DFT results

rhombohedral ZnInGaO$_4$ in R3m, rhombohedral, Pb$_{In}$ center, ordered host, 1×10²⁰ defects per cm³ in charge state +1, excluding free-carrier scattering by PBEsol (partly with r2SCAN force constants) + T-matrix and Boltzmann transport (remark: the same calculation in r2SCAN missed its lab check on dopants that give free carriers; the real, disordered material conducts heat much less well) -> mean phonon-defect scattering rate from the mass change alone (0.5 THz) 0.012 ns⁻¹, mean phonon-defect scattering rate from the mass change alone (1 THz) 0.22 ns⁻¹, mean phonon-defect scattering rate from the mass change alone (1.5 THz) 1.6 ns⁻¹, mean phonon-defect scattering rate from the mass change alone (2 THz) 31 ns⁻¹, mean phonon-defect scattering rate from the mass change alone (3 THz) 25 ns⁻¹, mean phonon-defect scattering rate from the mass change alone (4 THz) 26 ns⁻¹